When the (11-20) face of tantalum hemicarbide in R-3m, #166 (7.7 Å film) is calculated with DFT-PBE, the E_vac − EF is 3.4 eV.
When a two-dimensional crystal of Sn2ZrHfN4Cl4 is calculated with DFT-PBEsol, the average nearest-neighbor distance ⟨dNN⟩ is 2.296 Å, the geometric thickness (center to center of the outermost atoms) is 6.408 Å, the cell parameter a is 3.480 Å, the cell parameter along the b axis is 6.328 Å, the mean Zr–neighbor distance (4 nearest neighbors) is 2.162 Å and the mean Hf–neighbor distance (4 nearest neighbors) is 2.156 Å.
When the (010) surface of BiNbO4 in P2/c (11.5 Å film) is calculated with HSE06@PBE, the EA is 3.7 eV.
When MgVAs2 in P63/mmc is calculated with DFT-PBE, the density of states N(E) averaged over approximately EF ± 0.4 eV is 0.401 states/eV per atom, the spin polarization near EF is -12.93 % and the largest single-site spin moment (m_max) is 0.838 μ_B.